LDA run on hcp La (remark: without LO-TO splitting) finished: highest zone-center phonon frequency = 82 cm-1
HSE06 run on Ga2TeSe, sheet, +4.5% uniaxial strain along a shortest lattice vector, other dimensions held (remark: doubtful) finished: ionization energy = 6.20 eV
MACE-MPA-0 (machine-learned potential) run on FeCrB7C (Pm, monoclinic) finished: volume = 7.1 Å³/atom
GFN1-xTB (tight binding) run on rocksalt AgCl (Fm-3m, cubic), uniaxial [001] strain of -1.5% finished: energy relative to the unstrained cell = 1.269 meV/atom, uniaxial stress, positive in tension = -1.260 GPa
PBE run on ordered Hf0.5Zr0.5C (R-3m, rhombohedral), uniaxial [1-100] strain of -3.6% finished: volume = 12.5 Å³/atom
PET-OMAD-S (machine-learned potential) run on YScSi2O7 (C2, monoclinic), biaxially strained by -0.8% in the (100) plane finished: volume = 12.0 Å³/atom
PBE run on LiLaCdP2 (Pmmm, orthorhombic), at 10 gigapascals finished: density of states within about 0.2 eV of the Fermi level = 0.205 states/eV per atom
HSE06 run on ZrVN2 (P4/mmm) finished: net magnetic moment = 0.51 μB/atom
HSE06@PBE run on ordered W0.5Mo0.5O3 (P4mm, tetragonal), at 3 gigapascals finished: computed band gap = 1.82 eV
PBE run on YInN2 (R-3m) finished: volume = 13.9 Å³/atom
r2SCAN run on V6CN5 (P2/m, monoclinic) finished: density of states within about 0.4 eV of the Fermi level = 0.756 states/eV per atom
SevenNet-0 (machine-learned potential) run on MgCoTe4 (P21/c) finished: formation energy = -0.35 eV/atom
PET-OMAD-S (machine-learned potential) run on CdZn2O3 (P63mc, hexagonal), uniaxial [0001] strain of +0.8% finished: volume = 13.1 Å³/atom
PET-MAD-S 1.6 (machine-learned potential) run on Ta2N2PCl (Pc, monoclinic), biaxially strained by -2% in the (010) plane finished: volume = 13.9 Å³/atom
PBE run on PtCu3 (Pm-3m), at 5 GPa finished: lattice constant a = 3.695 Å, density = 12.70 g/cm³, mean distance to the nearest neighbour = 2.613 Å, shortest distance from Pt to its first shell of neighbours = 2.613 Å, longest distance from Pt to its first shell of neighbours = 2.613 Å, change in volume = -2.747 %; vs measured: PtCu3 (ordered Cu3Au type, Pm-3m) at ambient pressure: a = 3.682 Å
PBE run on LuAlO3 (R32, rhombohedral), fixed InAlO3 cell finished: mean distance to the nearest neighbour = 1.993 Å, mean distance from the Lu site to its 6 nearest neighbours = 2.201 Å